DFT results

Within r2SCAN+rVV10, the band of the scissor of CH2 bonded to C and N (mixed with the antisymmetric deformation of CH3 bonded to N; antisymmetric deformation of CH3 bonded to C; the lower in wavenumber of 2 such; one mode per cell) at the reacting site after the step O-H* + Hf(NEtMe)4 → O-Hf(NEtMe)3* + HNEtMe on amorphous SiO2 with 4.1 OH per nm² (1.5 nm² cell) (remark: one small patch, and a learned potential made the glass; the product may have lower forms) is found to have a relative weight of the specified vibration in the band of 32 %.